DFT results

Crystal & Space group & System & Functional & Remark & Defect formation enthalpy ΔH_f [eV] \\
\hline
TiAlCuS₄ & Imma & neutral titanium antisite on the aluminum site, supercell size: 28 atoms, reference: pure elements & r2SCAN & - & -1.17 \\
Zn₂Pd₈Se & P4/mmm & neutral palladium antisite on the selenium site, supercell size: 44 atoms, reference: pure elements & r2SCAN+D3(BJ)-ATM & - & 2.55 \\
Pd₃PtFe₁₂ & Im3̄m & neutral iron vacancy, supercell size: 32 atoms, reference: pure elements & MS-B86bl & doubtful: it includes the strain energy of another functional's geometry & 1.19 \\
SnSSe & R3m & neutral selenium self-interstitial, supercell size: 24 atoms, reference: pure elements & SOGGA & doubtful: it includes the strain energy of another functional's geometry & 0.73 \\
La₈Si₅As & I4̄ & neutral boron interstitial, supercell size: 28 atoms, reference: pure elements & PET-OMat-S (machine-learned potential) & - & 0.66 \\
Cu₄Ca₂GeAs₃ & P4̄m2 & neutral arsenic vacancy (5-fold site), supercell size: 30 atoms, reference: pure elements & PBEsol & - & 2.82 \\
TiHf₃C₂N₂ & C2/m & neutral carbon vacancy (next to 6 Hf), supercell size: 48 atoms, reference: pure elements & r2SCAN & - & 1.47 \\
Ca4Au5In & P4/mmm & neutral Au-on-Ca antisite (14-fold site), 40-atom cell, from the pure elements & MACE-MPA-0 (machine-learned potential) & - & 1.52 \\
mercury sulfide (HgS) & P4₂/mnm & neutral sulfur vacancy, 32-atom simulation cell, Hg-rich chemical potentials & r2SCAN+D4 & doubtful: it includes the strain energy of another functional's geometry & 0.95 \\
Mo₂WNbSe₈ & Cm & neutral selenium vacancy (site 2 of 8), supercell size: 24 atoms, reference: pure elements & r2SCAN+rVV10 & doubtful: the cells may differ in a second way, such as a distortion that only some of them made, so their differences needn't come from the stated change & 3.44 \\
Sn₂Al₃FeY₃ & P6̄2m & neutral aluminum vacancy, supercell size: 27 atoms, reference: pure elements & PBEsol & - & 2.39 \\
PtTiS₂Se₂ & Pm & neutral selenium antisite on the platinum site, supercell size: 24 atoms, reference: pure elements & r2SCAN+rVV10 & - & 2.10 \\
TaRuRh2 & P4/mmm & neutral Ru-on-Ta antisite, 32-atom cell, from the pure elements & PBEsol & - & 2.43 \\
NiMoB₂ & P2₁/m & neutral nickel vacancy, supercell size: 32 atoms, reference: pure elements & BEEF-vdW & doubtful: it includes the strain energy of another functional's geometry & 1.35 \\
NiNb2S6 & C2/m & neutral Nb vacancy, 27-atom cell, from the pure elements & MACE-MPA-0 (machine-learned potential) & doubtful: it includes the strain energy of another functional's geometry & 5.11 \\
ordered Mg₀.₇₅Zn₀.₂₅O & Imm2 & neutral oxygen vacancy (site 1 of 3), supercell size: 32 atoms, reference: pure elements & SevenNet-l3i5 (machine-learned potential) & - & 5.06 \\
Cd3ZnS4 & Amm2 & neutral O interstitial, 32-atom cell, from the pure elements & MACE-MPA-0 (machine-learned potential) & - & -0.46 \\
IrPdCuGa & F-43m & neutral Cu-on-Ga antisite, 32-atom cell, from the pure elements & HSE06 & doubtful: it includes the strain energy of another functional's geometry & 2.39 \\
RhSr₃N₃ & P6₃/m & neutral nitrogen vacancy, supercell size: 28 atoms, reference: pure elements & LDA & doubtful: it includes the strain energy of another functional's geometry & 2.10 \\
SnAg₂Ba₅ & Fmmm & neutral tin vacancy, supercell size: 32 atoms, reference: pure elements & HSE06 & doubtful: it includes the strain energy of another functional's geometry & 2.24 \\
In₇As₅Sb₂ & I4̄m2 & neutral arsenic antisite on the antimony site, supercell size: 28 atoms, reference: pure elements & MS0 & doubtful: it includes the strain energy of another functional's geometry & -0.33 \\
TaHf₄SSe₉ & P1 & neutral selenium vacancy (site 2 of 9), supercell size: 30 atoms, reference: pure elements & LDA & doubtful: it includes the strain energy of another functional's geometry & 3.22 \\
Ru₃WSi₂ & P4/mmm & neutral ruthenium vacancy (13-fold site), supercell size: 24 atoms, reference: pure elements & HSE06 & doubtful: it includes the strain energy of another functional's geometry & 3.27 \\
CsAsH & C2/m & neutral hydrogen vacancy, supercell size: 54 atoms, reference: pure elements & mBEEF & doubtful: it includes the strain energy of another functional's geometry & 0.49 \\